Crystal & Space group & Case & Method & Remark & Result \\
\hline
FeCo4 & I4/m & - & PBEsol+DMFT & - & largest long-lived d-shell local moment in the paramagnetic state 1.598 μ_B; largest unscreened (instantaneous) d-shell local moment 2.290 μ_B; quasiparticle mass renormalization 2.352 \\
TaNi$_{2}$ & I4/mmm & - & PBEsol+DMFT & - & largest long-lived d-shell local moment in the paramagnetic state 0.033 μ_B; largest unscreened (instantaneous) d-shell local moment 1.041 μ_B; quasiparticle mass renormalization 1.158 \\
Mn$_{2}$FeGe$_{3}$ & Cmmm & - & PBEsol+DMFT & - & largest long-lived d-shell local moment in the paramagnetic state 1.731 μ_B; largest unscreened (instantaneous) d-shell local moment 2.466 μ_B \\
Mn$_{2}$CoNiSi$_{2}$ & Pmc2$_{1}$ & 1 + 1 superlattice & PBEsol+DMFT & - & largest long-lived d-shell local moment in the paramagnetic state 2.494 μ_B; largest unscreened (instantaneous) d-shell local moment 2.919 μ_B \\
MoCo2Ga & I4/mmm & - & PBEsol+DMFT & - & largest long-lived d-shell local moment in the paramagnetic state 0.270 μ_B; largest unscreened (instantaneous) d-shell local moment 1.750 μ_B; quasiparticle mass renormalization 1.462 \\
Mg$_{2}$RuIrZn$_{2}$ & Amm2 & 1 + 1 superlattice & PBEsol+DMFT & - & largest long-lived d-shell local moment in the paramagnetic state 0.337 μ_B; largest unscreened (instantaneous) d-shell local moment 1.388 μ_B; quasiparticle mass renormalization 1.347 \\
VCrPt$_{2}$ & P4/mmm & 2 + 2 superlattice & PBEsol+DMFT & - & largest long-lived d-shell local moment in the paramagnetic state 1.798 μ_B; largest unscreened (instantaneous) d-shell local moment 2.697 μ_B; quasiparticle mass renormalization 2.720 \\
SmMnGa & P4/nmm & - & PBEsol+DMFT & - & largest long-lived d-shell local moment in the paramagnetic state 3.017 μ_B; largest unscreened (instantaneous) d-shell local moment 3.315 μ_B \\
Ca$_{4}$Co$_{3}$Ir$_{3}$Pb$_{2}$ & R$\bar{3}$m & 1 + 1 superlattice & PBEsol+DMFT & - & largest long-lived d-shell local moment in the paramagnetic state 0.758 μ_B; largest unscreened (instantaneous) d-shell local moment 1.523 μ_B; quasiparticle mass renormalization 2.022 \\
NbWC$_{2}$ & Pmm2 & 3 + 3 superlattice & PBEsol+DMFT & - & largest long-lived d-shell local moment in the paramagnetic state 0.121 μ_B; largest unscreened (instantaneous) d-shell local moment 1.656 μ_B; quasiparticle mass renormalization 1.041 \\
MgMnSe$_{2}$ & P4/mmm & 3 + 3 superlattice & PBEsol+DMFT & not the ground state & largest long-lived d-shell local moment in the paramagnetic state 4.816 μ_B; largest unscreened (instantaneous) d-shell local moment 4.835 μ_B \\